RPBE//r2SCAN+rVV10 run on (010)-oriented NiSi (Pnma axes, b shortest) with 7.1 hydrogen atoms per square nanometer adsorbed on its previously bare surface, 1.13 nm² slab cell (remark: a rebuilt layer, which a real surface needn't reach; the starting surface has a lower form) finished: work function = 4.74 eV, change in work function from the unmodified surface = 0.19 eV
r²SCAN run on orthorhombic NaPd3Si2 in Imm2, r2SCAN cell and atomic positions, with b > a > c finished: product ρλ of resistivity and mean free path (constant mean free path, along a) = 33.1 ×10⁻¹⁶ Ω m², product ρλ of resistivity and mean free path (constant mean free path, along b) = 25.6 ×10⁻¹⁶ Ω m², product ρλ of resistivity and mean free path (constant mean free path, along c) = 28.6 ×10⁻¹⁶ Ω m², product ρλ of resistivity and mean free path (constant mean free path, from the conductivity's mean over directions) = 28.8 ×10⁻¹⁶ Ω m²
r2SCAN+rVV10 run on a free-standing (-111) film of 5 cation layers cut from monoclinic (P21/c) HfO2, with 6 H2O taken up on each face per 44 Å² cell (remark: not checked against measurements) finished: mean bond length of OH bound to 2 cations (at the surface) = 2.20 Å, mean Bader charge of OH bound to 2 cations (at the surface) = -0.69 e, mean Bader charge of H2O bound to no cations (at the surface) = 0.00 e, mean bond length of H2O bound to 1 cation (at the surface) = 2.30 Å, mean Bader charge of H2O bound to 1 cation (at the surface) = -0.01 e
HSE06 on r2SCAN geometries run on In-Ga-Zn oxide (amorphous, 1:1:4 metal atomic ratio), O atom (bonded to 2 Ga and 1 Zn at 1.86 to 2.06 Å), quenched, defect-free, sample ID 3 (remark: such values missed their lab check; a learned potential made the glass) finished: quadrupole coupling C_Q of ¹⁷O = 4.32 MHz
ωB97M-V//ωB97X-D3(BJ) run on formation of the Cl⁺ fragment ion from gaseous RuCl2(CO)3⁺ by neutral loss of RuCl(CO)3 (remark: not checked against measurements) finished: dissociation energy at 0 K = 6.59 eV
PBEsol run on pseudomorphic Co on Os(0001) (remark: the same calculation in r2SCAN+rVV10 missed its lab check on wetting) finished: energy per atom to add monolayer 1 from the unstrained bulk metal (negative if it wets) = 0.03 eV, energy per atom to add monolayer 2 from the unstrained bulk metal = 0.19 eV, energy per atom to add monolayer 3 from the unstrained bulk metal = 0.30 eV, change in surface energy from the first monolayer, against the bulk metal = 0.07 J/m², binding energy per atom of the first monolayer against free atoms (positive if bound) = 5.79 eV, energy per atom to bury the first monolayer under the substrate's top layer = 0.41 eV
HSE06 run on CuAu-ordered GaAlAs2, substitutional boron impurity at the aluminum site (BAl), ordered phase of the alloy finished: only stable charge = 0.00 e
ωB97X-D3(BJ) run on gaseous Si(SH)2⁺, doublet, cation of: bis(sulfanyl)silicon finished: zero-point energy = 0.544 eV, lowest harmonic wavenumber = 128 cm-1, highest harmonic wavenumber = 2704 cm-1
RPBE on r2SCAN geometries run on Cu in Fm-3m, Li on Cu's site at the top of the slip by 1/2[1-10] on (110) (remark: not checked against measurements) finished: segregation energy (on the site nearest the fault plane, negative if bound) = -0.134 eV
ωB97X-D3(BJ) run on gaseous NbF4(NCO)⁺, doublet, cation of: tetrafluoro(isocyanato)niobium finished: Hirshfeld charge on the Nb atom = 1.30 e, Hirshfeld charge on each F atom = -0.15 e, Hirshfeld charge on the isocyanato ligand = 0.29 e, Hirshfeld spin population on the Nb atom = 0.01, Hirshfeld spin population on each F atom = 0.00, Hirshfeld spin population on the isocyanato ligand = 0.97
ωB97X-D3(BJ) run on gaseous W(OH)2, name: dihydroxotungsten (remark: a ground state's spin is unsure) finished: zero-point energy = 0.720 eV, lowest harmonic wavenumber = 74 cm-1, highest harmonic wavenumber = 4011 cm-1
HSE06 run on hydrogen–oxygen-vacancy complex in the vicinity of the Si(001)–Si4O5N2 interface, d_int = 0.3 Å (in a-Si4O5N2, from interface #1) (remark: one site in one model; not checked against measurements) finished: passivation reaction energy (negative if exothermic) exchanging atoms with H2 molecules (Fermi level at mid-gap of Si) = 0.28 eV
RPBE-D3//r2SCAN+rVV10 run on HfCp2Me2 adsorbed on bare Cu2O(111), coverage 0.81 per nm², reacted: split into HfC11H13 (on Cu and O) and CH3 (on Cu), 1 Hf-C bond opened (remark: not checked against measurements; the surface is metastable, as it has a lower form; other products may be lower) finished: reactive adsorption energy from the gas (negative if exothermic) = -2.96 eV
r²SCAN run on wurtzite GaN co-doped with Mg (8.33% of cation sites) and Si (8.33% of cation sites), (0001) film, equibiaxial strain -2%, one SQS realization (Ga40Mg4Si4N48), single polarization domain (remark: not checked against measurements) finished: elastic constant C11 = 385 GPa, elastic constant C12 = 159 GPa, elastic constant C13 = 102 GPa, elastic constant C33 = 419 GPa, elastic constant C44 = 91 GPa
r2SCAN+rVV10 run on O dangling bond on an O with a single Si neighbor near the interface of amorphous SiO2 on single-layer MoS2, 0.5 Å into the amorphous SiO2 from interface 1, Fermi level at the VBM of monolayer MoS2, against H2 molecules (remark: one site in one model; includes a wider rearrangement of the stack; not converged with the cell's size; not checked against measurements) finished: formation energy from the H-passivated site (charge +1) = 1.90 eV, formation energy from the H-passivated site (charge 0) = 2.69 eV
r²SCAN run on O-site vacancy in a low-density amorphous InGaZnO4 model (5.24 g/cm³) (remark: a learned potential made the glass; not checked against measurements; the RPA puts such levels lower in energy) finished: standard deviation over samples of the transition level (+2/0, between each charge's most stable site) = 0.14 eV
binary-encounter-Bethe (BEB) theory on Hartree-Fock orbitals with an ωB97M-V threshold run on gaseous RhOBr2, name: dibromooxorhodium (remark: not checked against measurements; Hartree-Fock's electronic state may differ from DFT's) finished: total electron-impact ionization cross section at 12 eV = 0.287 Å², total electron-impact ionization cross section at 15 eV = 1.93 Å², total electron-impact ionization cross section at 20 eV = 4.83 Å², total electron-impact ionization cross section at 30 eV = 8.75 Å², total electron-impact ionization cross section at 50 eV = 11.9 Å², total electron-impact ionization cross section at 70 eV = 12.6 Å²
PBEsol run on wurtzite ZnO with Ca on 8.33% of the cation sites, stress-free, one quasi-random Zn44Ca4O48 cell, single domain (remark: not checked against measurements) finished: elastic constant C11 = 191 GPa, elastic constant C12 = 119 GPa, elastic constant C13 = 107 GPa, elastic constant C33 = 184 GPa, elastic constant C44 = 35 GPa
binary-encounter-Bethe (BEB) theory on Hartree-Fock orbitals with an ωB97M-V threshold run on gaseous XeF4, name: xenon tetrafluoride (remark: not checked against measurements) finished: electron-impact ionization rate coefficient (Maxwellian electrons, kT = 2 eV) = 1.6e-17 m³/s, electron-impact ionization rate coefficient (Maxwellian electrons, kT = 3 eV) = 2.6e-16 m³/s, electron-impact ionization rate coefficient (Maxwellian electrons, kT = 5 eV) = 3.1e-15 m³/s, electron-impact ionization rate coefficient (Maxwellian electrons, kT = 10 eV) = 2.7e-14 m³/s
rev-vdW-DF2//r2SCAN+rVV10 run on PH3 adsorbed on bare α-quartz SiO2(0001) with siloxane-bridge termination, 0.70 intact molecules per nm² (remark: not checked against measurements) finished: adsorption energy (negative if bound) = -0.16 eV
r2SCAN-D4//ωB97X-D3(BJ) run on formation of the SiH3⁺ fragment ion via e⁻ + Rh(SiH3) → Rh + SiH3⁺ + 2e⁻ in the gas phase (remark: not checked against measurements; a ground state's spin is unsure; an atom's spin-orbit lowering may be too small) finished: thermochemical threshold energy at 0 K = 11.20 eV
r2SCAN with semicore states run on In-Ga-Zn oxide (amorphous, 3:1:2 metal atomic ratio), O atom (bonded to 4 In at 2.05 to 2.56 Å), quenched, defect-free, sample ID 3 (remark: such values missed their lab check; a learned potential made the glass) finished: quadrupole coupling C_Q of ¹⁷O = -2.72 MHz
transition-state theory on optB88-vdW//r2SCAN+rVV10 run on clean (100)-oriented TiN surface, ZrCl4 adsorbed on a full inhibitor layer of butanethiol (bound by BuSH → C4H9S* + ½ H2; 5.6 per nm²), less one molecule per cell,, lateral cell area 1.78 nm², under 10 Pa of gas (remark: not checked against measurements; its electronic state is in doubt; the reference layer relaxed to a lower form; with estimated vibrations) finished: log10 of the equilibrium fractional coverage by the intact molecule, ignoring reactions (250 °C) = -8.4
PBEsol ΔSCF on r2SCAN+rVV10 geometries run on Ir(111), with a quarter layer of O in fcc hollows (2×2), surface Ir atom (bonded to H and 9 Ir; 1.2 Å below the adsorbate-free surface's top heavy atom) beside the adsorbed product of the step Pt(MeCp)Me3 → C9H15Pt* + H* (Pt(MeCp)Me3 dissociates at a C-H bond of the ring's methyl), coverage 0.98 per nm² (remark: its lab check passed, but had no case like this; the product may have lower forms) finished: core-level Ir 4f7/2 binding energy (from the Fermi level, calibrated to one measured line) = 60.42 eV, core-level Ir 4f7/2 binding-energy shift (relative to the substrate's own line) = -0.39 eV
rev-vdW-DF2 run on NH2 adsorbed on θ-TaN(0001) whose next N layer is fully replaced by NH, coverage 1.12 per nm², reacted: NH3 (with H from the surface, unbound) (remark: not checked against measurements; an idealized termination; other products may be lower) finished: reactive adsorption energy from the gas (negative if exothermic) = -1.93 eV
r2SCAN+rVV10 run on fluorosilicate glass (SiOF) with 7% F (modelled as Si36F8O68), reaction Si-F + H2O → Si-OH + HF of one molecule with one Si-F bond, at one 1.58 Å bond picked as typical, with the attacked Si bonded to F at 1.58, O at 1.60, O at 1.61 and O at 1.61 Å, and the leaving F to 1 Si, with the molecule beside it, before it reacts (remark: the glass is a bond-switching model) finished: Bader charge of the attacked Si = 3.28 e, Bader charge of the leaving F = -0.85 e, Bader charge of the molecule's O = -1.27 e, Bader charge of the transferred H = 0.62 e
PBEsol on HSE06 geometries run on model 2 of the polar SiO2/4H-SiC interfaces, Si dangling bond (backed by three C) (charge -1; 0.5 Å into the 4H-SiC from the interface at the Si face (0001) of 4H-SiC; nearest its centre are Si at 0.0 Å, C at 2.0 Å and C at 2.0 Å) in a stack (remark: atoms' shifts narrowly missed their lab check; one small model of the interface) finished: initial-state O 1s binding-energy shift caused by the defect (mean over 2 atoms 3.2 Å from the defect's centre) = -0.49 eV, initial-state Si 2p binding-energy shift caused by the defect (mean over 2 atoms 3.2 Å from the defect's centre) = -0.54 eV, initial-state Si 2p binding-energy shift caused by the defect (one atom 3.3 Å from the defect's centre) = -0.59 eV, initial-state O 1s binding-energy shift caused by the defect (one atom 3.3 Å from the defect's centre, the lower in value of 2 sorts there) = -0.53 eV, initial-state O 1s binding-energy shift caused by the defect (one atom 3.3 Å from the defect's centre, the higher in value of 2 sorts there) = -0.44 eV
r²SCAN run on amorphous In-Ga-Zn oxide (In:Ga:Zn = 2:1:3), O atom (bonded to 3 In and 2 Zn; 2.66 Å from the defect) at interstitial H (charge -1; as H on metal; nearest metals In at 1.8 Å, In at 2.5 Å, In at 2.9 Å, In at 3.2 Å and Zn at 3.3 Å) (remark: such values missed their lab check; a learned potential made the glass; usually not the lowest form at this charge) finished: quadrupole coupling C_Q of ¹⁷O = 1.41 MHz, field-gradient asymmetry η = 0.76
B3LYP-D4/C-PCM run on second intermediate in the aqueous cleavage of the Si-Si bond of Si(OH)-Si across the dimer of a nine-atom cage cut from Si(100) and capped with H (a cluster model of silicon) by HF2⁻, 3 further explicit waters, etchant at 1 mol/L, associative path; at this point: with the bond broken and a new group on the center finished: Si-Si distance (bond to the leaving group) = 4.048 Å, Si-F distance (new bond) = 1.639 Å, angle between the new bond and the bond to the leaving group = 153 degrees
PBEsol ΔSCF on r2SCAN geometries run on MIM structure with a monoclinic HfO2(010) dielectric and TiN(001) electrodes, O atom (bonded to 1 Ti at 1.79 Å and 1 Hf at 1.99 Å with an angle of 148°; bonded to the added Ti; 4.2 Å into the monoclinic HfO2(010) from the electrode's outer plane) at Ti on Hf's site (3.3 Å into the monoclinic HfO2(010) from the electrode's outer plane) in a stack (remark: atoms' shifts narrowly missed their lab check; one small model of the interface; the stack has a lower, rebuilt form; includes a wider rearrangement of the stack) finished: core-level O 1s binding-energy shift (relative to the same atom without the defect) = 0.21 eV, initial-state part of the O 1s shift (relative to the same atom without the defect) = 0.72 eV, final-state (screening) part of the O 1s shift (relative to the same atom without the defect) = -0.51 eV
PBEsol ΔSCF on r2SCAN+rVV10 geometries run on bare bixbyite In2O3(111), C atom (in C3H9Si; bonded to 3 H and Si; C-Si 1.88 Å) of the adsorbed product of the step SiMe3(NMe2) → SiMe3* + NMe2*, coverage 0.56 per nm² (remark: its lab check passed, but had no case like this; the product may have lower forms) finished: core-level C 1s binding energy (from the vacuum level of the adsorbate-free surface, calibrated to one measured line) = 289.54 eV
r²SCAN run on tetragonal (P42/nmc) Hf0.5Zr0.5O2 with Se on 3.12% of the anion sites, zero pressure, one Hf16Zr16O62Se2 SQS (remark: not checked against measurements; the tetragonal cell is distorted, and is tetragonal only on average) finished: shortest edge of the pseudocubic cell = 5.132 Å, middle edge of the pseudocubic cell = 5.154 Å, longest edge of the pseudocubic cell = 5.311 Å